With RPBE//rev-vdW-DF2, we obtain for CCHCH$_{2}$CCCHCHC(ads) on O-precovered Rh(211) with an O areal density of 5.6 × 10^14 cm⁻² (slab area 1.07 × 10⁻¹⁴ cm² per cell) (remark: the same calculation in rev-vdW-DF2 missed its lab check on clean surfaces; the surface itself rearranges; the layer rearranges into a higher form than its reference, and a lower one may exist; the search may have missed a lower arrangement of the layer) a ΔE$_{f}$ [CH$_{4}$(g)/H$_{2}$(g) reference] of 11.94 eV and a change in adsorption energy relative to the clean surface (positive = weaker binding) of 1.52 eV.
With HISS, we obtain for an O vacancy near the interface of HfSiO4 on Si(001) (0.8 Å into the amorphous HfSiO4 from interface 1, the upper (001) face of Si against HfSiO4, at a site bonded to 2 Si, Fermi level at the VBM of Si, against O2 molecules) (remark: one site in one model; a nearby site is lower; a lower state of another sort isn't counted; not checked against measurements) a defect formation energy in charge state +1 of 5.93 eV and a defect formation energy in charge state 0 of 5.57 eV.
With optB88-vdW//rev-vdW-DF2, we obtain for CH$_{3}$CHOH adsorbed on Ru(0001) with a precoverage of 2.9 PF$_{3}$ nm⁻² (slab area 1.02 × 10⁻¹⁴ cm² per cell) (remark: the same calculation in rev-vdW-DF2 missed its lab check on clean surfaces) a formation energy w.r.t. CH$_{4}$(g) + H$_{2}$O(g) + H$_{2}$(g) of 1.12 eV and a change in adsorption energy relative to the clean surface (positive = weaker binding) of -0.14 eV.
Calculations on interstitial C near the interface of Al2O3 on 4H-SiC(0001) (0.7 Å into the amorphous Al2O3 from interface 1, the Si face, (0001), of 4H-SiC against Al2O3, bonded to 1 C + 3 Si at charge +2, bonded to 4 Si at charge -2, Fermi level at the VBM of 4H-SiC, against graphite) with r²SCAN (remark: one site in one model; includes a wider rearrangement of the stack; the defect moves or rebonds away from this site; not converged with the cell's size; not checked against measurements) yield a defect formation energy in charge state -1 of 6.34 eV and a defect formation energy in charge state -2 of 6.99 eV.
Calculations on oxygen interstitial (O_i) in amorphous Ga-Zn oxide with Ga:Zn = 5:1 (site hosting a peroxide (O₂²⁻) unit at defect charge 0, one O lying 1.92 and 2.02 Å from two Ga, the other 1.99 Å from Zn and 2.05 Å from Ga, electron chemical potential at the CBM, ½O$_{2}$ reference state) with r²SCAN (remark: a learned potential made the glass; not checked against measurements, and a related check on crystals missed; a single hole may be bound too weakly; one site in one model) yield a formation energy in charge state -1 of -0.35 eV.
With HISS, we obtain for interstitial F in amorphous In-Ga-Zn oxide (In:Ga:Zn = 1:1:2) (at a site where it rests at charge -1 as a fluoride ion, with F bonded to Zn at 2.01 Å, In at 2.15 Å, Fermi level at the conduction band minimum, against ½F2) (remark: a learned potential made the glass; not checked against measurements; one site in one model; includes a lasting rearrangement of the glass) a formation energy in charge state -1 of -4.22 eV.
Calculations on an atom of oxygen bound to the silicon-terminated (110) face of Mo$_{3}$Si already covered with 3.0 CO units per square nanometer (slab area 1.35 × 10⁻¹⁴ cm² per cell) with optB88-vdW//rev-vdW-DF2 (remark: the same calculation in rev-vdW-DF2 missed its lab check on clean surfaces) yield a ΔE$_{f}$ [H$_{2}$O(g)/H$_{2}$(g) reference] of -0.86 eV and a change in adsorption energy relative to the clean surface (positive = weaker binding) of -0.09 eV.
With rev-vdW-DF2, we obtain for SiHI2 adsorbed on Si-terminated tetragonal MoSi2(112) precovered with 4.0 N(CH3)2 per nm² (1.24 nm² cell) (remark: this method missed its lab check on clean surfaces; the surface itself rearranges) a formation energy w.r.t. HI(g) + SiH$_{4}$(g) + H$_{2}$(g) of -1.46 eV.
Calculations on atomic H adsorbed on Al/Co-terminated CoAl(110) precovered with 7.7 CH3 per nm² (0.91 nm² cell) with rev-vdW-DF2 (remark: this method missed its lab check on clean surfaces) yield an energy of formation from H$_{2}$(g) of -0.46 eV and a change in adsorption energy relative to the clean surface (positive = weaker binding) of 0.27 eV.
With optB88-vdW//rev-vdW-DF2, we obtain for HCOO adsorbed on the (321) face of molybdenum with an existing adlayer of 1.8 acac/nm² (1.67 nm² cell, acac: acetylacetonate) (remark: the same calculation in rev-vdW-DF2 missed its lab check on clean surfaces; the layer has a lower arrangement that the search missed) a formation energy w.r.t. H$_{2}$O(g) + CH$_{4}$(g) + H$_{2}$(g) of -0.60 eV.
Calculations on In-on-Hf substitutional defect near the amorphous HfO$_{2}$/amorphous InGaZnO$_{4}$ heterointerface (located 1.5 Å from interface 1 within amorphous HfO$_{2}$, 6 O nearest neighbours, E$_{F}$ at VBM(a-InGaZnO$_{4}$), μ referenced to tetragonal In, hcp Hf) with HSE06 (remark: one site in one model; a hybrid's energy for a metal is a doubtful reference; not checked against measurements) yield a defect formation energy in charge state 0 of 8.13 eV and a defect formation energy in charge state -1 of 9.05 eV.
Calculations on cyclo[CCCH$_{2}$CH$_{2}$CCCHCH](ads) on Ir(100) with optB88-vdW//rev-vdW-DF2 (remark: the same calculation in rev-vdW-DF2 missed its lab check) yield a ΔE$_{f}$ [CH$_{4}$(g)/H$_{2}$(g) reference] of 7.07 eV.